First-principles data

Formula, Symmetry, System, Method, Remark, Isotropic ²⁹Si hyperfine coupling a [MHz], Axial ²⁹Si hyperfine coupling b (A∥ = a + 2b) [MHz]
3C-SiC, F-43m, "Au on Si's site, 3C polytype, charge -2, spin 1/2, about Cs symmetry, nucleus: Si with 4 C at 1.82 to 1.90 Å, 1.82 Å from the atom with the most spin", PBEsol on HSE06 geometries, the isotropic part lacks core polarization, 6.54, 0.00
β-trisilicon tetranitride, -, "rhodium dopant on a silicon site (Rh_{Si}), charge 0, spin 1/2, about Cs symmetry, nucleus: Si with 4 N at 1.71 to 1.75 Å, 2.96 Å from the atom with the most spin, mean of 2 alike", HSE06, the isotropic part lacks core polarization, -7.50, -0.90
elemental silicon (Si), -, "substitutional platinum paired with substitutional antimony (Pt_{Si}–Sb_{Si}), charge 0, spin 1/2, about Cs symmetry, nucleus: Si with 4 Si at 2.35 to 2.37 Å, 5.94 Å from the atom with the most spin, mean of 2 alike", PBEsol on HSE06 geometries, the isotropic part lacks core polarization, -29.4, -2.17
α-quartz silicon(IV) oxide, -, "hafnium dopant on a silicon site paired with a nitrogen dopant on an oxygen site (Hf_{Si}–N_{O}), charge +2, spin 1/2, about C1 symmetry, nucleus: Si with 4 O at 1.58 to 1.74 Å, 2.74 Å from the atom with the most spin", HSE06, the isotropic part lacks core polarization, 6.27, -1.11